| compound | space group | method | result |
|---|---|---|---|
| Ni6In2N | P4/mmm | r2SCAN | single-crystal elastic constant C11 279 GPa; single-crystal elastic constant C12 141 GPa; single-crystal elastic constant C13 138 GPa; single-crystal elastic constant C33 223 GPa; single-crystal elastic constant C44 62.9 GPa; single-crystal elastic constant C66 75.0 GPa |
| Zr4Ni3Pd | Pmm2 | r2SCAN | single-crystal elastic constant C44 83.1 GPa; single-crystal elastic constant C55 9.0 GPa; single-crystal elastic constant C66 69.9 GPa |